DFT results

formula  space group  system  method  result
Ta2NbWRu2  Cmmm  at 20 GPa  MACE-MPA-0 (machine-learned potential)  volume 15.3 Å³/atom
ScInAl2N4 (scandium indium aluminum nitride)  P-4m2  -  DD-r2SCANH  computed band gap 3.52 eV
Cs2TeCl4I2  I4/mmm  under 1.5 GPa  DFT-PBEsol  static permittivity 9.4
TaNb3C3 (tantalum niobium carbide)  R3m  -  DFT-PBEsol  shear modulus (Hill average) 143.4 GPa; Young's modulus (Hill average) 367.1 GPa; elastic constant C11 508.2 GPa; elastic constant C12 160.3 GPa; elastic constant C13 164.1 GPa; elastic constant C33 505.1 GPa
YAu2Si2 (yttrium gold silicide)  I4/mmm  sheared by +2.25% between the [110] and [001] axes  hybrid DFT (HSE06)  lowest optical phonon at the zone centre (negative if imaginary) 49.63 cm⁻¹
YCo2BSi  I4mm  -  hybrid DFT (HSE06)  lowest optical phonon at the zone centre (negative if imaginary) 187.3 cm⁻¹
Ta5NbN6 (tantalum niobium nitride)  P-6  -  DFT-PBEsol  bulk modulus 324 GPa
In2AgSn2  P-3m1  -  PET-OMAD-S (machine-learned potential)  energy of formation 0.06 eV/atom
Sc4Al3N7 (scandium aluminum nitride)  R3m  -  DFT-PBEsol  volume 9.9 Å³/atom
Ti2MoNbC4 (titanium molybdenum niobium carbide)  P4mm  -  hybrid DFT (HSE06)  volume 10.3 Å³/atom
ScRhCu2 intermetallic  P4/mmm  -  TPSS  computed band gap 0.00 eV
CsK3AuCl3 (cesium potassium gold chloride)  Pm-3m  -  DFT (LDA)  volume 32.6 Å³/atom